Simulation summary

Task: estimate the r²SCAN result for BaSrO2 (R-3m).
Answer: elongation of the equilibrium shape 1.01, flatness of the equilibrium shape 1, share of the equilibrium shape on its main form of face 100 %, mean surface energy of the equilibrium shape 0.47 J/m² and sphericity of the equilibrium shape 0.81

Task: estimate the r²SCAN result for epsilon-Cu₃Sn (Cmcm, No. 63).
Answer: elongation of the equilibrium shape 1.1, flatness of the equilibrium shape 1.06, share of the equilibrium shape on its main form of face 33 %, mean surface energy of the equilibrium shape 1.017 J/m², formation energy of a 5 nm particle 0.146 eV per atom and sphericity of the equilibrium shape 0.93

Task: estimate the r²SCAN result for Ge1 Hf1 O4 (I4₁/a, No. 88).
Answer: elongation of the equilibrium shape 1, flatness of the equilibrium shape 1.29, share of the equilibrium shape on its main form of face 22 %, mean surface energy of the equilibrium shape 1.52 J/m², formation energy of a 5 nm particle -2.703 eV per atom and sphericity of the equilibrium shape 0.94

Q: What does r²SCAN give for Cu1 O12 V5 (C2, No. 5)?
A: The elongation of the equilibrium shape is 1.765, the flatness of the equilibrium shape is 1.01, the share of the equilibrium shape on its main form of face is 62 %, the mean surface energy of the equilibrium shape is 0.55 J/m², the formation energy of a 5 nm particle is -2.303 eV per atom and the sphericity of the equilibrium shape is 0.86.

Task: estimate the r²SCAN result for Cu2 Rh3 Sb1 (P3̄m1, No. 164).
Answer: elongation of the equilibrium shape 1, flatness of the equilibrium shape 1.013, share of the equilibrium shape on its main form of face 38 %, mean surface energy of the equilibrium shape 1.76 J/m², formation energy of a 5 nm particle -0.015 eV per atom and sphericity of the equilibrium shape 0.94

Q: What does r²SCAN give for Mo3 N4 Ta3 (P4mm, No. 99)?
A: The elongation of the equilibrium shape is 1, the flatness of the equilibrium shape is 1.7, the share of the equilibrium shape on its main form of face is 45 %, the mean surface energy of the equilibrium shape is 1.98 J/m², the formation energy of a 5 nm particle is -0.654 eV per atom and the sphericity of the equilibrium shape is 0.83.

Task: estimate the r2SCAN+rVV10 result for Hg2ZnSe3 (Cc).
Answer: elongation of the equilibrium shape 1.01, flatness of the equilibrium shape 1.01, share of the equilibrium shape on its main form of face 33 %, mean surface energy of the equilibrium shape 0.377 J/m², formation energy of a 5 nm particle -0.340 eV per atom and sphericity of the equilibrium shape 0.90

Task: estimate the r2SCAN+rVV10 result for In3 Mg1 Sr1 (I4̄m2, No. 119).
Answer: elongation of the equilibrium shape 1, flatness of the equilibrium shape 1, share of the equilibrium shape on its main form of face 43 %, mean surface energy of the equilibrium shape 0.799 J/m², formation energy of a 5 nm particle -0.268 eV per atom and sphericity of the equilibrium shape 0.94

Q: What does r²SCAN give for BaSbF5 (Pbcm)?
A: The elongation of the equilibrium shape is 1.55, the flatness of the equilibrium shape is 1.07, the share of the equilibrium shape on its main form of face is 28 %, the mean surface energy of the equilibrium shape is 0.33 J/m², the formation energy of a 5 nm particle is -3.227 eV per atom and the sphericity of the equilibrium shape is 0.90.

Q: What does r²SCAN give for Co1 Pr1 Si1 (P4/nmm, No. 129)?
A: The elongation of the equilibrium shape is 1, the flatness of the equilibrium shape is 2.842, the share of the equilibrium shape on its main form of face is 56 %, the mean surface energy of the equilibrium shape is 0.87 J/m², the formation energy of a 5 nm particle is -0.462 eV per atom and the sphericity of the equilibrium shape is 0.76.

Task: estimate the r²SCAN result for Hf2BBi (P63/mmc).
Answer: elongation of the equilibrium shape 1, flatness of the equilibrium shape 1.23, share of the equilibrium shape on its main form of face 34 %, mean surface energy of the equilibrium shape 1.405 J/m², formation energy of a 5 nm particle -0.345 eV per atom and sphericity of the equilibrium shape 0.92

Task: estimate the r2SCAN+rVV10 result for La4BiTe3 (I4/mmm).
Answer: elongation of the equilibrium shape 1.01, flatness of the equilibrium shape 1, mean surface energy of the equilibrium shape 0.62 J/m², formation energy of a 5 nm particle -1.523 eV per atom and sphericity of the equilibrium shape 0.82

Q: What does r2SCAN+rVV10 give for Cs1 Cu2 In9 (P6/mmm, No. 191)?
A: The elongation of the equilibrium shape is 1.08, the flatness of the equilibrium shape is 1, the share of the equilibrium shape on its main form of face is 41 %, the mean surface energy of the equilibrium shape is 0.52 J/m², the formation energy of a 5 nm particle is 0.010 eV per atom and the sphericity of the equilibrium shape is 0.95.

Task: estimate the r2SCAN+D4 result for I1 Pr1 Rh1 (P3̄m1, No. 164).
Answer: elongation of the equilibrium shape 1, flatness of the equilibrium shape 9.51, share of the equilibrium shape on its main form of face 83 %, mean surface energy of the equilibrium shape 0.22 J/m² and sphericity of the equilibrium shape 0.46

Task: estimate the r2SCAN+rVV10 result for bixbyite-type Tl₂O₃.
Answer: elongation of the equilibrium shape 1, flatness of the equilibrium shape 1, share of the equilibrium shape on its main form of face 91 %, mean surface energy of the equilibrium shape 0.864 J/m², formation energy of a 5 nm particle -0.735 eV per atom and sphericity of the equilibrium shape 0.88

Task: estimate the r2SCAN+rVV10 result for Hg1 Mg1 Se2 (I4̄2d, No. 122).
Answer: elongation of the equilibrium shape 1.07, flatness of the equilibrium shape 1, share of the equilibrium shape on its main form of face 61 %, mean surface energy of the equilibrium shape 0.46 J/m², formation energy of a 5 nm particle -0.725 eV per atom and sphericity of the equilibrium shape 0.924

Q: What does r2SCAN+rVV10 give for Ni1 Sc1 Sn1 (P6̄2m, No. 189)?
A: The elongation of the equilibrium shape is 1, the flatness of the equilibrium shape is 1.2, the mean surface energy of the equilibrium shape is 1.53 J/m², the formation energy of a 5 nm particle is -0.466 eV per atom and the sphericity of the equilibrium shape is 0.94.

Q: What does r²SCAN give for N6 Zr5 (C2/m, No. 12)?
A: The elongation of the equilibrium shape is 1.02, the flatness of the equilibrium shape is 1.01, the share of the equilibrium shape on its main form of face is 65 %, the mean surface energy of the equilibrium shape is 1.325 J/m², the formation energy of a 5 nm particle is -1.680 eV per atom and the sphericity of the equilibrium shape is 0.82.

Task: estimate the r2SCAN+rVV10 result for AgGaI4 (I-4).
Answer: elongation of the equilibrium shape 1.114, flatness of the equilibrium shape 1, mean surface energy of the equilibrium shape 0.19 J/m², formation energy of a 5 nm particle -0.420 eV per atom and sphericity of the equilibrium shape 0.94

Q: What does r²SCAN give for Hf5 K4 O12 (P3̄m1, No. 164) (remark: with most of the surface rearranged)?
A: The elongation of the equilibrium shape is 1.13, the flatness of the equilibrium shape is 1, the share of the equilibrium shape on its main form of face is 39 %, the mean surface energy of the equilibrium shape is 1.07 J/m², the formation energy of a 5 nm particle is -3.114 eV per atom and the sphericity of the equilibrium shape is 0.93.

Task: estimate the r²SCAN result for Al3 Cu1 Sc2 (R3̄m, No. 166).
Answer: elongation of the equilibrium shape 1.07, flatness of the equilibrium shape 1, share of the equilibrium shape on its main form of face 41 %, mean surface energy of the equilibrium shape 1.56 J/m², formation energy of a 5 nm particle -0.313 eV per atom and sphericity of the equilibrium shape 0.97

Q: What does r²SCAN give for Mg4 Zr1 (I4/mmm, No. 139)?
A: The elongation of the equilibrium shape is 1, the flatness of the equilibrium shape is 1.29, the mean surface energy of the equilibrium shape is 0.98 J/m², the formation energy of a 5 nm particle is 0.183 eV per atom and the sphericity of the equilibrium shape is 0.92.

Q: What does r²SCAN give for YFe2GaC (Cmcm)?
A: The elongation of the equilibrium shape is 1.09, the flatness of the equilibrium shape is 1.056, the mean surface energy of the equilibrium shape is 1.75 J/m², the formation energy of a 5 nm particle is -0.100 eV per atom and the sphericity of the equilibrium shape is 0.93.

Q: What does r2SCAN+rVV10 give for As2 Cd1 Sn2 (R3̄m, No. 166)?
A: The elongation of the equilibrium shape is 1, the flatness of the equilibrium shape is 1.22, the share of the equilibrium shape on its main form of face is 28 %, the mean surface energy of the equilibrium shape is 0.599 J/m², the formation energy of a 5 nm particle is 0.011 eV per atom and the sphericity of the equilibrium shape is 0.94.

Task: estimate the r²SCAN result for Al1 Ca2 Pt4 Si3 (P4̄m2, No. 115).
Answer: elongation of the equilibrium shape 1.04, flatness of the equilibrium shape 1, share of the equilibrium shape on its main form of face 43 %, mean surface energy of the equilibrium shape 1.157 J/m², formation energy of a 5 nm particle -0.894 eV per atom and sphericity of the equilibrium shape 0.95

Q: What does r²SCAN give for CaNiGe (P4/nmm)?
A: The elongation of the equilibrium shape is 1, the flatness of the equilibrium shape is 1.73, the share of the equilibrium shape on its main form of face is 42 %, the mean surface energy of the equilibrium shape is 0.77 J/m², the formation energy of a 5 nm particle is -0.436 eV per atom and the sphericity of the equilibrium shape is 0.86.

Task: estimate the r2SCAN+rVV10 result for Cu4 Se3 Tl1 (P4/mmm, No. 123).
Answer: elongation of the equilibrium shape 1, flatness of the equilibrium shape 1.41, mean surface energy of the equilibrium shape 0.427 J/m², formation energy of a 5 nm particle -0.165 eV per atom and sphericity of the equilibrium shape 0.90

Task: estimate the r²SCAN result for PdN6O14 (P21/c).
Answer: elongation of the equilibrium shape 1.15 and share of the equilibrium shape on its main form of face 64 %

Task: estimate the r2SCAN+rVV10 result for La4 O1 Sn2 (I4/mmm, No. 139).
Answer: elongation of the equilibrium shape 1, flatness of the equilibrium shape 1.32, share of the equilibrium shape on its main form of face 41 %, mean surface energy of the equilibrium shape 0.829 J/m², formation energy of a 5 nm particle -1.310 eV per atom and sphericity of the equilibrium shape 0.92

Q: What does r2SCAN+rVV10 give for Ga1 Ni1 Zn1 (P4₂/mmc, No. 131)?
A: The elongation of the equilibrium shape is 1.11, the flatness of the equilibrium shape is 1, the share of the equilibrium shape on its main form of face is 27 %, the mean surface energy of the equilibrium shape is 1.63 J/m², the formation energy of a 5 nm particle is -0.093 eV per atom and the sphericity of the equilibrium shape is 0.96.

Task: estimate the r²SCAN result for D019 Ti₃In.
Answer: elongation of the equilibrium shape 1.06, flatness of the equilibrium shape 1, share of the equilibrium shape on its main form of face 47 %, mean surface energy of the equilibrium shape 1.86 J/m², formation energy of a 5 nm particle 0.086 eV per atom and sphericity of the equilibrium shape 0.95

Task: estimate the r2SCAN+rVV10 result for Dy1 Sn1 Zn1 (P6₃/mmc, No. 194).
Answer: elongation of the equilibrium shape 1, flatness of the equilibrium shape 1.122, mean surface energy of the equilibrium shape 1.33 J/m², formation energy of a 5 nm particle -0.473 eV per atom and sphericity of the equilibrium shape 0.95